Simulation summary

compound  symmetry  system  theory  remark  result
reaction Ir(CH2CHCHCH2)(Cp)* → Ir(CH2CHCCH2)(Cp)* + H* on Ir(111) precovered with 1.9 (Cp) per nm²  -  1.61 nm² cell  rev-vdW-DF2  this method missed its lab check on clean surfaces' barriers; the layer has a lower arrangement that the search missed; any barrier to entering the layer is left out  E_TS − E(gas-phase reactant) -0.58 eV
periclase (MgO)  -  Oᵢ, charge +1, C2h symmetry, local vibrational mode: the only one, mainly a stretch of O-O  r²SCAN  its lab check passed, but had no case like this  harmonic ¹⁶O → ¹⁸O isotope shift for the defect O atom -30.3 cm^-1; harmonic mode shift Δν upon ¹⁸O labeling of one ¹⁶O site 1.36 Å away from the defect O -30.3 cm^-1
Si vacancy near the interface of a HfO₂/SiO₂ stack on Si(110)  -  0.6 Å into the Si from interface 4, the lower (110) face of Si against SiO2, at a site bonded to 1 O + 3 Si  HISS  one site in one model; shallow levels aren't counted; the defect moves or rebonds away from this site; includes a wider rearrangement of the stack  stable charge state at the Si VBM 2 e; stable charge state at the Si CBM 0.00 e
CH₂* on PhEt-covered Mo(110) (1.7 PhEt nm⁻²)  -  1.75 nm² cell, PhEt: ethylbenzene  r²SCAN+rVV10//rev-vdW-DF2  the same calculation in rev-vdW-DF2 missed its lab check on clean surfaces; the search may have missed a lower arrangement of the layer; the clean surface's cell may differ in width  adsorption energy difference from the bare surface (positive if weaker) -0.01 eV
bixbyite Y₂O₃  -  Ge_Y, charge 0, spin 1/2, on the Y site with 6 O at a mean 2.28 Å, about C3 symmetry, nucleus: Y with 6 O at 2.27 to 2.32 Å, 5.45 Å from the atom with the most spin, mean of 3 alike  PBEsol on HSE06 geometries  this charge is never the stable one; the isotropic part lacks core polarization  ⁸⁹Y Fermi contact coupling a_iso -1.56 MHz; axial component b of the ⁸⁹Y hyperfine tensor (where A∥ = a + 2b) -0.05 MHz
monoclinic HfO₂  -  Nb_Hf-Zr_Hf complex, charge 0, spin 1/2, about C1 symmetry, nucleus: Nb with 7 O at 2.00 to 2.26 Å, part of the defect and with the most spin  HSE  transition-metal guests' couplings missed their lab check; much of the isotropic part may be the PAW potential's error; the PAW potential put a test molecule's isotropic part far off; the orbital term is left out, and may be large  principal component of A(⁹³Nb) with the smallest absolute value -34.0 MHz; intermediate-magnitude ⁹³Nb A-tensor eigenvalue -304 MHz; largest-magnitude principal value of the ⁹³Nb hyperfine tensor -412 MHz; core contribution to the ⁹³Nb Fermi contact term -49.7 MHz
the gas-phase ligand exchange ScCl3 + Si(CH3)3(N(CH3)2) → Sc(N(CH3)2)Cl2 + SiCl(CH3)3  -  -  PBE0-D3(BJ)//ωB97X-D3(BJ)  not checked against measurements; the saddle lies below the separated products  enthalpic barrier at 298 K from infinitely separated reactants along the singlet reaction path 1.7 kJ/mol
the reaction SiN(CH3)2* → N(CH3)2* + Si* on Ni/Si-terminated NiSi(010) (axes b < a < c)  -  -  harmonic transition-state theory on RPBE//rev-vdW-DF2  -  log10(k_1/s⁻¹), forward step, T = 200 °C 12.1; log10(k_1/s⁻¹), forward step, T = 300 °C 12.4; log10(k_1/s⁻¹), forward step, T = 400 °C 12.5; log10 of the reverse rate coefficient in s⁻¹ per surface site at 300 °C, for unit coverages of the reacting species 12.8
Cu(acac)2(ads) → Cu(acac)(ads) + acac(ads) on CH₃-precovered θ-CuAl₂(001), Al termination (3.8 CH₃/nm²)  -  1.83 nm² cell, acac: acetylacetonate  RPBE//rev-vdW-DF2  the surface itself rearranges; an adsorbed state may be short-lived; it may split as it lands; the search may have missed a lower arrangement of the layer  reaction barrier measured from the adsorbed reactant 0.33 eV
clausthalite (PbSe)  -  Hf_Pb, with the pure elements as reservoirs  rev-vdW-DF2 with HSE06 band edges  not checked against measurements  defect formation energy E^f for a mid-gap Fermi level -1.93 eV; equilibrium charge state for a mid-gap Fermi level 2 e
hexagonal Ti₃SiC₂  P6₃/mmc, hexagonal  Be_C  PBEsol on r²SCAN geometries  not checked against measurements  defect formation energy of dissolved Be, carbon chemical potential from diamond, Be from its bulk 3.66 eV
cubic InP  F-43m, cubic  C_P substitutional defect at a 30° Shockley partial with In core, Burgers vector 1/6⟨112⟩, line along ⟨110⟩, glide plane (111), core structure: glide set, with its core atoms paired along the line, one defect per 16.7 Å of line  r²SCAN  this method missed its lab check in Si; includes the potential of a charged line, which depends on the cell  dislocation binding energy for a Fermi level 0.56 eV above the valence band maximum, positive if attractive 0.70 eV; dislocation binding energy for a Fermi level 1.01 eV above the valence band maximum, positive if attractive 0.04 eV
orthorhombic RhSi  Pnma, orthorhombic  vacancy-assisted Fe migration, on Rh's site, paired with a vacancy of Rh, axes b < a < c  optB86b-vdW on r²SCAN geometries  not checked against measurements; an upper bound; activation energies built on it missed their lab check  activation energy for migration in the [010] direction 2.54 eV; upper bound on E_m for in-plane migration in (001) 2.63 eV; upper bound on the migration barrier for three-dimensional diffusion 2.99 eV; E_saddle,max (solute hops) − E_min (solute–vacancy pair) 2.54 eV
a-In–Ga–Zn–O with cation ratio In:Ga:Zn = 3:1:1  -  O atom (neighbours In at 2.15 Å (which has 6 O), In at 2.15 Å (5 O), In at 2.21 Å (6 O), In at 2.38 Å (4 O); 3.65 Å from the defect) at an O vacancy holding one H (charge 0; as H on metal; the missing O was bonded to 2 In and 2 Zn; nearest metals Zn at 1.9 Å, In at 2.3 Å, In at 2.3 Å, Zn at 2.5 Å and Zn at 3.1 Å)  r²SCAN  a learned potential made the glass; it may ionize in a larger cell; this form is never the stable one in HSE06  s-orbital spin population in the atom's PAW sphere 0.005 electrons; p-orbital spin population in the atom's PAW sphere 0.025 electrons
α-Al₂O₃  R-3c, rhombohedral  C_O-F_O complex, charge +1, spin 1, about C1 symmetry, nucleus: Al with 5 O at 1.82 to 2.09 Å and 1 C at 2.10 Å, 2.1 Å from the atom with the most spin  r²SCAN on HSE06 geometries  the ground state is unsure; the sign means little, as η is near 1  ²⁷Al C_Q -4.81 MHz
interstitial F in a stack of amorphous Al2O3 between Ru(0001) electrodes  -  8.2 Å from the electrode's outer plane at interface 1, in the amorphous Al2O3, 10.5×10¹³ per cm²  HSE  one site in one model; includes a wider rearrangement of the stack; a lone defect's would differ; run without spin; only one void was searched; not checked against measurements  formation energy with E_F at the electrode Fermi level, relative to F₂ molecules -4.54 eV
tetragonal Al₃Ti  I4/mmm, tetragonal  Cl randomly substituted for Al, D022 structure, 6.2 per 100 lattice sites, or 8% of the Al sites  LDA on PBEsol geometries  -  DOS at E_F 0.45 states/(eV atom)
an As vacancy near the interface of pseudomorphic In0.5Al0.5As on In0.5Ga0.5As(001)  -  8.1 Å into the In0.5Al0.5As from interface 2, at a site bonded to 2 Al + 2 In  HSE  one site in one model  total spin moment in charge state 0 1 μB; shortest In···In separation across the vacancy, charge state 0 3.05 Å; Hirshfeld spin on the main spin-bearing atom, Al, q = 0 0.28 μB
InGaZnO4 (R3m) with Pb on 25% of the Ga sites (3.1×10²¹ cm⁻³)  -  crystal with Ga and Zn in separate layers, periodic array of neutral dopants, at the undoped r2SCAN lattice, no spin-orbit coupling  r²SCAN  not checked against measurements; its carriers are neither clearly free nor bound  mean energy of the Pb s level in the conduction band (above the valence band edge) 2.04 eV; bottom of the Pb s level in the conduction band (above the valence band edge) 1.24 eV; top of the Pb s level in the conduction band (above the valence band edge) 2.33 eV; filling of the Pb s level in the conduction band 46 %; share on Pb of the Pb s level in the conduction band 33 %
trigonal Ni₂Al₃  P-3m1, trigonal  unsupported Ø 0.46 nm nanowire with [2-1-10] axial orientation, made, 5 atoms per repeat, as Al3Ni2, 300 K, current along the wire  r²SCAN  not checked against measurements  ballistic conductance G_b 3.00 G₀; ballistic Landauer conductance per cross-sectional area G/A 1.38 ×10¹⁵ S/m²; per-area ballistic conductance ratio (G/A)/(G/A)_bulk 2.42; electrical conductivity normalized to the bulk value for the same constant relaxation time 2.74
one Br atom on free-standing pristine graphene  -  -  RPBE-D3(0) on r²SCAN+rVV10 geometries  r2SCAN+rVV10 missed the one such barrier measured; bonds of the sheet break open; may not be converged; partly strain, at r2SCAN+rVV10's lattice constant  energy of the membrane-crossing transition state relative to the separated atom and sheet 13.01 eV; through-sheet TS energy relative to ½ Br₂ 14.13 eV
anatase TiO₂  I4₁/amd, tetragonal  N_O, net spin 0 μB at charge +7 and 1 μB at charge +6  r²SCAN  it has rearranged away from the named sites; the same atoms are lower as another defect; one charge is never the lowest (negative U); an unsure charge correction; this method missed its lab check  charge-state transition level (6+/7+) referenced to the VBM 1.04 eV; charge-state transition level (6+/7+) under the CBM 1.49 eV
amorphous indium gallium oxide with an atomic In:Ga ratio of 1:2  -  In atom (bonded to 6 O at 2.09 to 2.58 Å), defect-free, quenched sample 4  r²SCAN with semicore states  such values missed their lab check, which had only other elements; a learned potential made the glass  quadrupole coupling constant C_Q of ¹¹⁵In 320 MHz
diamond cubic Si  Fd-3m, cubic  Bi_Si-C_Si complex, charge 0, spin 1/2, about C3v symmetry, nucleus: Si with 4 Si at 2.35 to 2.36 Å, 9.35 Å from the atom with the most spin, mean of 3 alike  PBEsol on HSE06 geometries  -  spin density integrated over the atom's Voronoi cell 0.004 electrons